Simulation summary

When W7Co6 (10-11) (R-3m, no. 166) (film 4.1 angstroms in thickness) is calculated with HSE, the calculated electronic band gap is 0.00 eV.
We ran HSE on CaLa2CrO6 (R-3, no. 148) and found that its largest single-site spin moment (m_max) is 1.973 μ_B.
When In6N2P3As (Cm, no. 8) is calculated with HSE, the calculated occupied-unoccupied gap is 0.037 eV.
We ran DD-r²SCANH on Sb incorporated on the Cd sublattice (site 5 of 5) in ordered Cd0.5Zn0.5S0.8Te0.2 (P1, no. 1) (site fraction 1/10) and found that its calculated occupied-unoccupied gap is 1.279 eV, its total spin moment ms of the cell is 1 μ_B and its largest single-site spin moment (m_max) is 0.319 μ_B.
When Co3Zn (110) (P4/mmm, no. 123) (film 8.9 angstroms in thickness) is calculated with r²SCAN, the surface energy γ is 2.05 J/m^2.
We ran optB88-vdW on a neutral W-site vacancy (next to 3 Se and 3 Te) in ordered W0.75Mo0.25Se1.25Te0.75 (P1, no. 1) (24-atom cell, chemical potentials of the pure elements) (remark: doubtful: it includes the strain energy of another functional's geometry) and found that its energy of formation is 2.65 eV.
When Ge substituting for C in HfZrCS (P-6m2) (1 in 8) is calculated with r²SCAN, the cell parameter a is 3.454 Å, the cell parameter along the c axis is 12.16 Å, the average distance from the dopant site to its 6 nearest neighbors is 2.524 Å and the per-atom volume change ΔV/V0 is 3.401 %.
We ran HSE on Cl incorporated on the O sublattice in Ba2OsBiO6 (R-3, no. 148) (site fraction 1/18) (remark: not the ground state) and found that its calculated widest DOS gap near the Fermi level EF is 1.387 eV, its calculated occupied-unoccupied gap is 1.387 eV, its total spin moment ms of the cell is 8 μ_B and its largest single-site spin moment (m_max) is 1.650 μ_B.
When As incorporated on the S sublattice (next to 1 Sb) in Rb2Ba3Cu2Sb2S10 (P-1, no. 2) (site fraction 1/20) is calculated with HSE, the cell parameter a is 7.442 Å, the lattice parameter b is 8.927 Å, the cell parameter along the c axis is 9.404 Å, the avg. dopant–NN distance is 2.563 Å and the per-atom volume change ΔV/V0 is 1.670 %.
We ran BEEF-vdW on MnFe3Pt2Al6 (I4mm) and found that its magnetic moment is 0.20 μB/atom.
When SrBeAsH (11-20) (P3m1, no. 156) (film 5.9 angstroms in thickness) is calculated with MS-B86bl, the CBM depth below vacuum is 2.60 eV.
We ran HISS on Cs2AgCuO4 (010) (Amm2, no. 38) (film 5.2 angstroms in thickness) and found that its calculated electronic band gap is 3.69 eV.